First-principles data

| crystal | symmetry | theory | result |
|---|---|---|---|
| MgCdGe<sub>2</sub>P<sub>4</sub> | #82 | r²SCAN | electron mass (in the ab plane) 0.40 m_e; electron mass (along c) 0.36 m_e |
| NH<sub>4</sub>CdCl<sub>3</sub> | #62 | r2SCAN+rVV10 | electron mass (along b) 0.37 m_e; electron mass (along c) 0.45 m_e; electron mass (along a) 0.46 m_e |